Computed values

Task: estimate the r²SCAN result for TaMoN in P4/nmm, No. 129 (+2% uniaxial strain parallel to [001]).
Answer: DOS within ~0.2 eV of EF 0.250 states/eV per atom, strain energy 6.126 meV/atom and uniaxial stress (+ tensile, − compressive) 8.054 GPa